Q: What does r2SCAN+rVV10 give for TiO2(110) (rutile, initially clean) + 7.8 HBr(ads) per nm² (cell area 1.15 nm²) (remark: from a provisional projection; sensitive to the slab's thickness)?
A: The avg. ICOHP (O–Ti back bonds, intact), before modification, surface O binding 1 added H is -6.06 eV and the average O-Ti back-bond ICOHP after surface modification (unbroken bonds, surface O with 1 added H) is -3.97 eV.